First-principles data

At the rev-vdW-DF2 level, CH3N(CH3)CH2C(CH3)O(ads) on Al-terminated CuAl2(001), θ phase shows a nearest surface Al distance from adsorbate C of 2.08 Å, a nearest surface Al distance from adsorbate O of 1.85 Å, a nearest surface Al distance from adsorbate N of 2.14 Å, a d_max(C-C) within the adsorbate of 1.55 Å, a d_C–O of the adsorbed species of 1.51 Å and a longest C–N bond in the adsorbed species of 1.50 Å.